monoclinic HfO$_{2}$ in P2$_{1}$/c, magnesium–niobium defect pair (Mg$_\text{Hf}$–Nb$_\text{Hf}$), q = -1 / DFT-r2SCAN (remark: such values missed their lab check) / initial-state O 1s binding-energy shift from the perfect crystal (one atom 3.1 Å from the defect's centre, the lower in value of 2 sorts there): -0.59 eV / initial-state O 1s binding-energy shift from the perfect crystal (one atom 3.1 Å from the defect's centre, the higher in value of 2 sorts there): -0.08 eV / initial-state O 1s binding-energy shift from the perfect crystal (one atom 3.4 Å from the defect's centre, the lower in value of 2 sorts there): -0.66 eV / initial-state O 1s binding-energy shift from the perfect crystal (one atom 3.4 Å from the defect's centre, the higher in value of 2 sorts there): -0.02 eV / initial-state O 1s binding-energy shift from the perfect crystal (one atom 3.8 Å from the defect's centre): 0.00 eV / initial-state O 1s binding-energy shift from the perfect crystal (one atom 4.0 Å from the defect's centre): -0.72 eV